Calculations on a surface W atom (bonded to 2 O and 10 W, and to N of the adsorbate; 1.1 Å below the adsorbate-free surface's top heavy atom) beside the adsorbed product of the step NH3 → NH2* + H* (NH3 dissociates at a bond to H) on W(110)-(2×1) with 0.5 ML of O in threefold hollow sites (surface concentration Γ = 0.88 nm⁻²) with PBEsol ΔSCF on r²SCAN+rVV10 geometries (remark: its lab check passed, but had no case like this; the product may have lower forms) yield a W 4f7/2 binding energy (referenced to the Fermi level, calibrated to one measured line) of 31.80 eV and a XPS chemical shift of W 4f7/2 from the substrate component of 0.41 eV.